{"formula": "cubic In3RuBa", "sg": "Pm-3m", "xc": "PBEsol+SOC", "electronic density of states near the Fermi level (within about 0.2 eV) [states/eV per atom]": 0.632}
{"formula": "SnPbSeTe", "sg": "P63mc", "xc": "r²SCAN+rVV10", "ΔHf [eV atom⁻¹]": -0.3}
{"formula": "tetragonal CuPt2W", "sg": "P4/mmm", "xc": "SG4", "remark": "without LO-TO splitting", "maximum zone-center phonon frequency (no LO-TO splitting) [cm^-1]": 224}
{"formula": "orthorhombic TaZr2N3", "sg": "Immm", "xc": "DFT-PBEsol", "compression modulus [GPa]": 297}